We ran PBEsol on r2SCAN+rVV10 geometries on a (100) slab in vacuum with 9 cation layers cleaved from bulk rock-salt MgO (space group Fm-3m) (pristine surface) (remark: not checked against measurements) and found that its surface energy per unit area (mean of both faces) is 1.0 J m⁻², its energy relative to the bulk rock salt (Fm-3m) phase is 121.4 meV per cation and its magnitude of the vacuum-level offset between the two faces is 0.00 eV.
We ran harmonic transition-state theory on RPBE//rev-vdW-DF2 on the reaction CHCHC* → CHC* + CH* on Si/Ti-terminated C54-TiSi2(131) (axes a < b < c) and found that its log10 k_fwd (s⁻¹) at 200 °C is 1.2, its log10 k_fwd (s⁻¹) at 300 °C is 3.3, its log10 k_fwd (s⁻¹) at 400 °C is 4.8 and its common logarithm of the rate constant of the back reaction in s⁻¹ per site, at 300 °C and unit coverages is 4.9.